We ran r2SCAN on HSE06 geometries on Sr on Hf's site next to Ta on Hf's site in HfO2 (Pca21) (charge 0, spin 1/2, about C1 symmetry, nucleus: O with 1 O at 2.08 Å, 2 Hf at 2.08 Å and 1 Sr at 2.32 Å, with the most spin) (remark: this charge is never the stable one; the electron may be partly the host's own) and found that its ¹⁷O quadrupole coupling constant is -9.04 MHz and its spin density integrated over the atom's Voronoi cell is 0.559 electrons.
We ran PBEsol on HSE06 geometries on F on O's site next to Ge on Al's site in alpha-Al2O3 (R-3c) (charge +1, spin 1/2, about C1 symmetry, nucleus: O with 1 Ge at 1.88 Å and 3 Al at 1.89 to 2.05 Å, 1.88 Å from the atom with the most spin) (remark: this charge is never the stable one; the sign means little, as η is near 1) and found that its ¹⁷O quadrupole coupling constant is 2.85 MHz.